DFT results

We ran r2SCAN on a vacancy of Ga next to a vacancy of O in InGaZnO4 (P2/m) (with its cations ordered, in its lowest form at each charge) (remark: not checked against measurements) and found that its relaxation volume ΔV_rel of the -1 charge state, Fermi energy at the valence band edge is 2.3 Å^3, its relaxation volume in charge state -1 with the Fermi level at the conduction band minimum is -0.9 Å^3, its dΔE_f/dε for (001) in-plane biaxial strain (positive in tension), q = -1, εF = 0 at the VBM is -167 meV/% and its ∂E_form/∂ε for [100] uniaxial loading with free lateral relaxation, tensile strain positive, charge -1, Fermi energy at the VBM is -39 meV/%.

When O2 adsorbed on the clean GaN(10-10) surface (coverage 1.01 × 10¹⁴ cm⁻², molecular state) is calculated with r2SCAN+rVV10, the shortest bond length between an O atom of the adsorbate and an Ga atom of the surface is 1.86 angstrom, the shortest bond length between an O atom of the adsorbate and an N atom of the surface is 1.45 angstrom and the largest adsorption-induced change in O-O bond length is 0.274 angstrom.

We ran RPBE-D3//r2SCAN+rVV10 on RuO4 adsorbed on chlorinated monoclinic HfO2(-111), with 2.3 terminal Cl and 6.9 bridging Cl per nm² (coverage 0.76 per nm², intact) (remark: not checked against measurements) and found that its ΔE_ads (negative means binding) is -0.36 eV.

We ran r2SCAN+rVV10 on wurtzite Zn0.67Mg0.33O:Al with 4.17% cation-site substitution and 2.08% of cation sites vacant for charge compensation (zero pressure, one Zn29Mg16Al2O48 SQS) and found that its effective coordination number of zinc is 4.0, its average length of bonds to Zn is 1.969 angstrom, its effective coordination number of magnesium is 4.0, its average length of bonds to Mg is 1.960 angstrom, its effective coordination number of aluminum is 4.0 and its average length of bonds to Al is 1.784 angstrom.

When the reaction N-Si(SiCl3)Cl2* + NH3 → N-Si(SiCl3)Cl(NH2)* + HCl (co-reactant's ligand exchange; following N-H* + Si2Cl6 → N-Si(SiCl3)Cl2* + HCl; the grafted Si is bonded to one NH of the surface; SiCl3 = trichlorosilyl) on β-Si3N4(0001) surface with 6.0 NH2/nm² and 6.0 NH/nm² (cell cross-section 1.50 nm² parallel to the surface) is calculated with HSE06-D3(BJ)//r2SCAN+rVV10 (remark: r2SCAN+rVV10 missed its lab check on barriers; the saddle may be that of another motion), the barrier height referenced to the adsorbed state is 0.65 eV, the apparent barrier referenced to separated reactants is 0.11 eV, the reverse barrier from an intermediate is 0.41 eV and the energetic span of the reaction path, desorption included (largest rise from any state to a later one) is 0.96 eV.

When the 180° domain wall on the (31-40) plane in wurtzite BeO (stepped IDB* (a kink each 3½ cells), propagating through movement of those kinks, under -4% c-plane biaxial strain) is calculated with r2SCAN+rVV10, the mean Be bond length inside a domain is 1.606 angstrom, the mean bond length dav of Be in the domain-wall layer is 1.598 angstrom and the mean Be bond length at the transition state for domain-wall motion is 1.595 angstrom.

When the product complex of the vapor-phase ligand redistribution WF6 + AlH3 → WHF5 + AlH2F (singlet spin state) is calculated with ωB97M-V//ωB97X-D3(BJ) (remark: not checked against measurements), the 298 K enthalpy referenced to the isolated reactants is -179.6 kJ mol⁻¹.

We ran r2SCAN on hydrogen interstitial solute in the (114)[1-10] symmetric tilt grain boundary of WSi2 with the C11b structure (interstitial site of lowest energy, 1 impurity atom per 0.82 nm²) (remark: not checked against measurements) and found that its energy change on segregation from an interstitial site in bulk WSi2 (negative if energetically favourable) is -1.04 eV.

We ran RPBE + defect scattering theory on a vacancy on the Al sublattice in AuAl2 (No. 225) (remark: not checked against measurements; spin-orbit coupling would change it) and found that its Δρ0/c in the dilute limit is 9.50 μΩ cm per at.%.

We ran r2SCAN on r2SCAN+rVV10 geometries on a C atom (bonded to 3 H and N; C-N 1.45 Å; one of 2 alike) of intact adsorbed SiH(NMe2)3 on bare AlN(10-10) (coverage 1.08 per nm²) (remark: at best metastable, as a reacted form is lower) and found that its Bader charge on C in the ground state is 0.32 e, its Bader charge of C with the core hole (hole charge included) is -0.73 e, its gain in QTAIM electron population of the adsorbate due to the core hole (exaggerates the charge transfer) is 0.14 and its peak-to-peak variation of the initial-state carbon 1s shift among like atoms is 0.12 eV.

When gaseous PCl2(NHtBu) (name: (tert-butylamino)dichlorophosphine) is calculated with r2SCAN-D4//ωB97X-D3(BJ) (remark: not checked against measurements), the vertical IP is 8.99 eV, the EA_ad (anion is a loosely bound fragment complex) is 1.22 eV and the vertical detachment energy of the anion (weakly bound fragments) is 3.58 eV.

We ran optB88-vdW//r2SCAN+rVV10 on the reaction BuSH → C4H9S* + H* (by C-H scission; BuSH = butanethiol) on Rh(111) (clean surface) (cell footprint 0.99 nm²) (remark: not checked against measurements; its electronic state is in doubt; r2SCAN+rVV10's magnetism here may be an artefact) and found that its energy change from isolated reactants to adsorbed products, surface annealed is -1.49 eV.

We ran ωB97M-V//ωB97X-D3(BJ) on the reaction RuO2Br(g) + e⁻ → RuOBr⁺(g) + O(g) + 2e⁻ (remark: not checked against measurements; unsure, as CCSD(T) disagrees; a ground state's spin is unsure) and found that its thermochemical threshold Eth(0 K) is 13.61 eV.

When a substitutional Ga impurity at the Cd site in wurtzite CdSe is calculated with HSE06 + a hydrogenic model with r2SCAN's band mass (remark: spin-orbit coupling matters here, and is left out; this method missed its lab check), the trap level Et − Ev (+1/0) is 1.57 eV and the trap depth Ec − Et (+1/0) is 0.02 eV.

We ran r2SCAN on O interstitial in amorphous In-Zn-O (In:Zn = 5:1) (at a site where it rests at charge 0 as a peroxide ion, with O bonded to In at 2.24 Å, In at 2.26 Å, In at 2.48 Å, and O bonded to Zn at 1.99 Å, In at 2.16 Å, In at 2.47 Å) (remark: a learned potential made the glass; not checked against measurements, and a related check on crystals missed; the RPA puts such levels lower in energy; one site in one model) and found that its trap depth Ec − Et (0/−2) is 0.47 eV.

We ran ωB97M-V//ωB97X-D3(BJ) on the dissociation of TaH2Cl3⁻ into TaHCl3 and H⁻ in the gas phase (remark: not checked against measurements) and found that its E_diss at 0 K is 3.66 eV.

When the dissociation of gaseous MoCl(OH)⁻ into MoCl and OH⁻ is calculated with ωB97M-V//ωB97X-D3(BJ) (remark: not checked against measurements), the E_diss at 0 K is 3.76 eV.

When gadolinium-doped wurtzite AlN (8.33% of cation sites) (fully relaxed, single Al44Gd4N48 SQS, single domain) is calculated with r2SCAN (remark: not checked against measurements), the C11 is 353 GPa, the C12 is 137 GPa, the C13 is 112 GPa, the C33 is 334 GPa and the C44 is 107 GPa.

When N on O's site in amorphous Ga2O3 (at an O site originally bonded to Ga at 1.79 Å, Ga at 1.86 Å, Ga at 1.98 Å, Fermi level at the conduction band minimum, against ½N2 and ½O2) is calculated with HISS (remark: a learned potential made the glass; not checked against measurements, and a related check on crystals missed; a single hole may be bound too weakly; one site in one model), the charged-state formation energy (q = 0) is 4.54 eV.

We ran HSE06 on monoclinic (P21/c) ZrO2 with Ga on 6.25% of the cation sites and compensating vacancies on 1.56% of the O sites (stress-free, one quasi-random Zr30Ga2O63 cell) (remark: not checked against measurements) and found that its minimum pseudocubic lattice parameter is 5.149 angstrom, its intermediate pseudocubic lattice constant is 5.167 angstrom and its longest pseudocubic lattice parameter is 5.329 angstrom.

When the reaction MoCp(CO)2(NO)* → Mo(CO)2(NO)* + (Cp)* on Mo(321) precovered with 1.8 (Cp) per nm² (1.67 nm² of surface per periodic cell) is calculated with harmonic transition-state theory on rev-vdW-DF2 (remark: this method missed its lab check on clean surfaces' barriers; an adsorbed state may be short-lived; the barrier may be far too high, as the path may not begin at the reactant's lowest pose; may be too fast, as any rise to the separated fragments isn't counted), the log10(kf/s⁻¹) at 200 °C is -2.1, the log10(kf/s⁻¹) at 300 °C is 0.7 and the log10(kf/s⁻¹) at 400 °C is 2.6.

We ran LC-ωPBE-D3(BJ)/SMD//B3LYP-D4 on Si–O bond cleavage in Si(NH2)3-OSiH3 (silicon oxynitride cluster model) via acid hydrolysis with H3O⁺ in water (with 3 extra explicit water molecules and 1 M etchant, via an associative route) (remark: this method missed its lab check; the change with temperature is unreliable; probably overstates the barrier, as another protonated group would leave first) and found that its log10(k_Eyring/s⁻¹) per bond at 80 °C with 1 mol/L etchant is -3.2 and its log10(k_Eyring/s⁻¹) per bond at 160 °C with 1 mol/L etchant is -0.4.

When the reaction Mo(MeCp)(CO)2(NO) → C8H6MoNO3* + H* (by C-H scission; Mo(MeCp)(CO)2(NO) = dicarbonyl(methylcyclopentadienyl)(nitrosyl)molybdenum) on bare Cu(111) (0.88 nm² cell) is calculated with rev-vdW-DF2//r2SCAN+rVV10 (remark: r2SCAN+rVV10 missed its lab check on barriers; a lower path may exist), the surface reaction barrier starting from the adsorbed state is 1.56 eV and the transition-state energy referenced to the reactants at infinite separation is 0.82 eV.

We ran HSE06-D3(BJ)//r2SCAN+rVV10 on the reaction RuCp2 → Ru(C5H5)* + C5H5* (RuCp2 = bis(cyclopentadienyl)ruthenium) on amorphous TiO2 with 4.1 OH/nm² (cell footprint 1.46 nm²) (remark: not checked against measurements; one patch of a glass that a learned potential made; the product is barely a minimum) and found that its reaction energy from the separated reactants to the adsorbed products is 1.22 eV.